Calculated properties

When PdRh2S4 (Fd-3m) is calculated with r2SCAN, the free-carrier plasma energy without interband screening is 2.70 eV, the lowest plasmon energy is 5.55 eV, the solar-weighted absorptance of an optically thick sample is 55 %, the light transmittance τv of a 10 nm layer is 29 % and the average interband ε₂ between 800 and 2500 nm is 10.
When CaLaMnFeO6 (Pc) is calculated with HSE06, the computed minimum direct band gap is 3.29 eV.
We ran r2SCAN on La2RuPt3P4 (P-4m2) and found that its computed Eg^SOC is 0.00 eV.
We ran r2SCAN on RaPa(PO4)2 (C2/c) and found that its formation energy is -3.10 eV/atom.
When AgCuPtF6 (P42nm) is calculated with r2SCAN+U, the Ag 4d electron count per atom (filled states) is 9.9, the mean energy of the filled silver 4d states measured from the valence band edge is -1.31 eV, the Cu 3d electron count per atom (filled states) is 9.8, the mean energy of the filled copper 3d states measured from the valence band edge is -0.60 eV, the Pt 5d electron count per atom (filled states) is 7.5 and the mean energy of the filled platinum 5d states measured from the valence band edge is -4.15 eV.
We ran r2SCAN on Y4GaTeS2 (P2/m) and found that its plasma energy ħω_p is 3.36 eV, its r.m.s. Fermi speed is 5.12 ×10⁵ m/s, its resistivity–mean free path product (ρλ) is 24.0 ×10⁻¹⁶ Ω m², its lowest plasma frequency ωp is 2.74 eV, its largest principal plasma frequency is 3.68 eV and its resistivity–mean free path product along the best axis is 19.1 ×10⁻¹⁶ Ω m².
When NbCuSi (I4/mmm) is calculated with r2SCAN, the density of electronic states at εF is 0.20 per eV per atom.
When K2AcScTe4 (P2/m) is calculated with r2SCAN+rVV10, the hole effective mass at 2° from the a axis is 0.34 m_e, the effective hole mass parallel to b is 0.61 m_e and the effective mass of holes at 2° to the ab-plane normal is 2.3 m_e.
We ran r2SCAN on LiCo5Se8 (F-43m) and found that its total magnetic moment per atom is 0.14 Bohr magnetons per atom.
When Ba2PtUS6 (I4/m) is calculated with r2SCAN+rVV10 shifted to the HSE06 gap, the n(0) is 2.91, the electronic contribution to the dielectric constant is 8.46, the RI at 589 nm is 3.68, the long-wavelength birefringence is 0.161, the birefringence at 589 nm is 0.542 and the optical absorption edge at 1 μm⁻¹ (direct transitions only) is 2.08 eV.
When CuScSnTe3 (Pnma) is calculated with r2SCAN+rVV10, the electron DOS effective mass is 1.5 m_e, the effective conduction band density of states (300 K) is 4.8e+19 per cm³, the energy distance from the lowest conduction band to the next is 0.00 eV, the hole effective mass mh* is 0.50 m_e, the hole DOS effective mass is 0.67 m_e and the hole effective density of states (Nv) at room temperature is 1.4e+19 per cm³.
When TlTcHBr6 (P1) is calculated with r2SCAN+rVV10, the Tl 6s electron count per atom (filled states) is 2.0, the mean energy of the filled thallium 6s states measured from the valence band edge is -3.53 eV, the Tl 6p electron count per atom (filled states) is 0.8, the Tc 4d electron count per atom (filled states) is 5.3, the mean energy of the filled technetium 4d states measured from the valence band edge is -2.81 eV and the H 1s electron count per atom (filled states) is 0.6.
When Rb4Pa3NpO12 (Im-3m) is calculated with r2SCAN, the electron DOS effective mass is 22 m_e, the effective conduction band density of states (300 K) is 2.7e+21 per cm³, the energy offset of the next same-spin conduction band is 0.18 eV, the hole DOS effective mass is 20 m_e, the hole effective density of states (Nv) at room temperature is 2.3e+21 per cm³ and the valence-band separation Ev1 − Ev2 within the VBM spin channel is 0.43 eV.
When the 119Sn Mössbauer spectrum of Ru2AlSn (P4/mmm) is calculated with r2SCAN, the Sn isomer shift δ (vs. CaSnO3 or SnO2) is 1.10 mm/s, the Mössbauer quadrupole splitting of tin is -0.26 mm/s, the zz component of the Sn electric-field-gradient tensor in its principal axis system is 3.09 ×10²¹ V/m² and the EFG asymmetry parameter η at the Sn site is 0.00.
We ran r2SCAN on Ti3GaN (Pm-3m) and found that its nearest-neighbour Ti–N distance is 2.05 Å and its nearest-neighbour Ti–Ga distance is 2.89 Å.
We ran HSE06 on ZnGaAsS (R3m) and found that its computed minimum direct band gap is 1.92 eV and its computed Eg^SOC is 1.82 eV.
We ran r2SCAN on MnFeSi (Pnma) and found that its mean atoms-in-molecules (AIM) basin volume for Mn is 11.1 Å³, its mean atoms-in-molecules (AIM) basin volume for Fe is 11.7 Å³ and its mean atoms-in-molecules (AIM) basin volume for Si is 13.9 Å³.
When CsYZn2Cl8 (R-3) is calculated with r2SCAN+rVV10, the V/N is 26.9 A^3/atom.
We ran r2SCAN on Ba3ScTi2O9 (P-3m1) and found that its absorptive part of the interband relative permittivity at 3 eV is 0.15 and its absorptive part of the interband relative permittivity at 5 eV is 4.8.
We ran r2SCAN+U+rVV10 on TiCl3 (titanous chloride) (C2/m) and found that its me* (21° from a*) is 6.0 m_e and its electron effective mass at 21° from the c axis is 18 m_e.
When Ti5Sb3N (P6_3/mcm) is calculated with r2SCAN, the nearest-neighbour Ti–N distance is 2.15 Å, the nearest-neighbour Ti–Sb distance is 2.77 Å and the Ti–Ti nearest-neighbor distance is 2.77 Å.
When MgPd5S (P4/mmm) is calculated with r2SCAN, the absorptive part of the interband relative permittivity at 3 eV is 12 and the absorptive part of the interband relative permittivity at 5 eV is 5.4.
When RbNa2CrO4 (I-42m) is calculated with r2SCAN+U, the average net Bader charge per Rb atom is 0.85 e, the average net Bader charge per Na atom is 0.88 e, the average net Bader charge per Cr atom is 2.08 e and the average net Bader charge per O atom is -1.17 e.
When Sc4CoSe (Pnma) is calculated with r2SCAN, the density of electronic states at εF is 0.67 per eV per atom.
We ran r2SCAN on Ca4PtAu (C2/c) and found that its Pt 5d electron count per atom (filled states) is 9.5, its centroid of the occupied Pt 5d PDOS (EF = 0) is -3.20 eV, its Au 5d electron count per atom (filled states) is 9.9 and its centroid of the occupied Au 5d PDOS (EF = 0) is -4.82 eV.
We ran r2SCAN on Ta3Cr2Ru (P4/mmm) and found that its magnitude of the Ru quadrupole coupling constant is 37.0 MHz and its position of the highest-frequency peak in the ruthenium NQR spectrum is 11.1 MHz.
We ran r2SCAN + spin-orbit coupling on NiPd5Zn4 (P4/mmm) and found that its orbital moment of Ni for c-axis magnetisation is 0.097 μB and its orbital magnetic moment of nickel with spins along the a axis is 0.081 μB.
We ran HSE06 on LiUTiSe4 (Imma) and found that its computed minimum direct band gap is 1.31 eV.
When Ag2HfI8 (C2/m) is calculated with r2SCAN+rVV10, the hull distance is 60 meV/atom, the cohesive energy is 2.74 eV/atom, the theoretical density is 5.28 g/cc and the ΔHf (incl. SOC) is -0.491 eV/atom.
When Zn2FeSbO6 (R3) is calculated with r2SCAN+U, the ab-plane effective electron mass is 4.5 m_e and the electron m* (∥ c) is 5.6 m_e.
We ran r2SCAN on Fe3GaSn2 (P6/mmm) and found that its absorptive part of the interband relative permittivity at 3 eV is 15 and its absorptive part of the interband relative permittivity at 5 eV is 11.
When Cu2S (dicopper sulfide) (P2_1) is calculated with r2SCAN, the L* value is 64, the CIE a* is 2, the CIELAB yellow-blue coordinate b* is -1 and the C* value in CIELAB color space is 2.